DFT results

Compound  Space group  Case  Method  Remark  Smallest-magnitude principal component of A(⁸⁹Y) [MHz]  ⁸⁹Y principal hyperfine coupling constant (intermediate in magnitude) [MHz]  Largest-magnitude principal value of the ⁸⁹Y hyperfine tensor [MHz]
α-aluminium oxide  R$\bar{3}$c  N–Y defect pair (N$_{\mathrm{O}}$–Y$_{\mathrm{Al}}$), charge 0, spin 1/2, about C1 symmetry, nucleus: Y with 5 O at 2.06 to 2.28 Å and 1 N at 2.31 Å, part of the defect, 2.31 Å from the atom with the most spin  HSE06  the isotropic part lacks core polarization  -23.3  -23.5  -44.6
rutile germanium oxide  P4$_2$/mnm  Y atom occupying a Ge lattice site, charge 0, spin 1/2, about Cs symmetry, nucleus: Y with 8 O at 2.05 to 3.02 Å, part of the defect, 2.3 Å from the atom with the most spin  HSE06  the isotropic part lacks core polarization  4.03  4.22  4.86